DFT results

PdBrCl in P2/c, periodic 2/2 multilayer
functional: LDA
formation energy per atom: -0.60 eV/atom

rhombohedral perovskite AlBiO3
functional: LAK
remark: doubtful: it includes the strain energy of another functional's geometry
formation energy per atom: -2.30 eV/atom

Mg3P2 in Pn-3m
functional: GGA-PBE
remark: doubtful: it includes the strain energy of another functional's geometry
formation energy per atom: -0.45 eV/atom
expt.: Mg3P2 (Ia-3): formation enthalpy -464.42 kJ/mol, or -0.96269 eV/atom (298 K)

Zn2CdMgO4 in P3m1, periodic 2/2 multilayer
functional: SevenNet-0 (machine-learned potential)
formation energy per atom: -1.63 eV/atom

Co4Pd in C2/m
functional: r²SCAN
remark: doubtful: it includes the strain energy of another functional's geometry
formation energy per atom: 0.05 eV/atom

GaSc2N3 in I4/mmm
functional: SevenNet-0 (machine-learned potential)
formation energy per atom: -1.33 eV/atom

ThAu in Cmcm
functional: PET-OMat-S (machine-learned potential)
formation energy per atom: -0.65 eV/atom

infinite-layer CoCaO2 in P4/mmm
functional: GGA-PBE
formation energy per atom: -1.87 eV/atom

In2Al2SbAs2P in Pmm2, 1 + 1 superlattice
functional: LDA
remark: doubtful: it includes the strain energy of another functional's geometry
formation energy per atom: -0.25 eV/atom

Ag3Al3Li2 in Pmmm, periodic 1/1 multilayer
functional: optB86b-vdW
remark: doubtful: it includes the strain energy of another functional's geometry
formation energy per atom: -0.17 eV/atom

MoNbN2 in P-3m1
functional: PW91
formation energy per atom: -0.76 eV/atom

WGeSi in Cmcm
functional: r²SCAN
remark: doubtful: it includes the strain energy of another functional's geometry
formation energy per atom: -0.07 eV/atom

InScO3 in P3m1, periodic 3/3 multilayer
functional: MACE-MPA-0 (machine-learned potential)
formation energy per atom: -2.57 eV/atom

NaTi2O3 in P-3m1
functional: GGA-PBE
formation energy per atom: -2.45 eV/atom

VTaCN in Pmn21, periodic 1/1 multilayer
functional: GGA-PBEsol
formation energy per atom: -0.75 eV/atom

AlGaScInO6 in R3, periodic 2/2 multilayer
functional: LDA
formation energy per atom: -2.85 eV/atom

CdMgSi2As2P2 in P-4, periodic 2/2 multilayer
functional: MACE-MPA-0 (machine-learned potential)
formation energy per atom: -0.27 eV/atom

SrBaO4 in P4/mmm, periodic 1/1 multilayer
functional: SevenNet-0 (machine-learned potential)
formation energy per atom: -1.89 eV/atom

cubic perovskite ScLaO3
functional: SevenNet-0 (machine-learned potential)
formation energy per atom: -3.38 eV/atom

Al2YSiGe in P3m1, periodic 1/1 multilayer
functional: GGA-PBE
formation energy per atom: -0.41 eV/atom

PdCuInBi in P3m1
functional: WC
remark: doubtful: it includes the strain energy of another functional's geometry
formation energy per atom: -0.17 eV/atom

SbAsS2I2 in Pmc21, 4 + 4 superlattice
functional: PET-OMat-S+D3(BJ) (machine-learned potential)
formation energy per atom: -0.45 eV/atom

ZnMgCd2SeTe3 in Pm, periodic 1/1 multilayer
functional: PET-OMat-S (machine-learned potential)
formation energy per atom: -0.61 eV/atom

ZrSnS3Te in P1, 1 + 1 superlattice
functional: GGA-PBEsol
formation energy per atom: -0.60 eV/atom